| Formula | Space group | System | Method | Result | experiment |
|---|---|---|---|---|---|
| ilmenite-type CuVO₃ | R3̄, no. 148 | - | r2SCAN+U | theoretical Kane energy parameter of the lowest vertical band-to-band transition 0.06 eV; theoretical absorption onset relative to the band gap 0.05 eV; birefringence at a wavelength of 589 nm 0.002; real part of the complex refractive index at 589 nm 2.32 | - |
| gadolinium scandium molybdenum oxide (Gd₇ScMo₆O₃₀) | R3̄, no. 148 | temperature: 300 | Boltzmann equation in r2SCAN+U | mean phonon Γ/ω (r2SCAN+U, 300 K) 3.8 %; coherence fraction κ_C/κ_L at 300 K (r2SCAN+U, BTE) 42.65 % | - |
| Be2SiP2Se | I-4m2 | - | r2SCANh | theoretical band-gap energy 2.00 eV | - |
| NiMn₂GeO₆ | R3, no. 146 | - | r2SCAN+U | incompressibility 196 GPa | - |
| scandium vanadium carbide (ScVC₂) | P6₃/mmc, no. 194 | - | r²SCAN | incompressibility 214 GPa | - |
| Ge2Si3As | R-3m | - | r2SCAN+D4 | net magnetization 0.00 μ_B/atom | - |
| WC-type VN | - | - | r²SCAN | formation energy -1.36 eV per atom | VN (B1, Fm-3m): formation enthalpy -217.3 kJ/mol |
| Tb4Fe2O9 | P21/c | - | r²SCAN | average volume per atom 14.2 Å³/atom | - |
| ScHfPt2SnBi | P-4m2 | - | r²SCAN | average volume per atom 22.0 Å³/atom | - |
| CaMgB4 | P6/mmm | - | r²SCAN | formation energy -0.18 eV per atom | - |
| Ba2Pd | P42/mnm | - | GGA-PBEsol | net magnetization 0.00 μ_B/atom | - |
| MgSiO₃ | Pbcn, no. 60 | - | r²SCAN | ρ 3.10 g/cc; decomposition energy ΔE_d (compound minus competing phases) 6 meV/atom; cohesive energy (E_coh) 6.04 eV per atom | density 3.101 g/cm³ (protoenstatite, 298 K, X-ray diffraction) |